Computed values

compound & space group & system & method & remark & result \\
\hline
Ti$_8$C$_4$O$_3$ & C2/m & face: (2 0 -1) & r²SCAN & - & surface energy of the most stable (20$\bar{1}$) termination 1.28 J m⁻²; Φ_(20$\bar{1}$) (most stable termination) 2.47 eV \\
InHgPSe & R3m & - & r²SCAN & - & calculated bandgap energy 0.22 eV \\
TaW$_3$B$_4$ (tantalum tungsten boride) & Pmm2 & (111) surface plane & the study of adsorption in HSE06 (starting from r²SCAN's structures) & on one of two sides that nearly tie & E$_{ads}$(H) from HSE06 -0.237 eV \\
CdZn4Te5 & I-4 & - & r²SCAN+rVV10 & - & magnetization M 0.00 μB/atom \\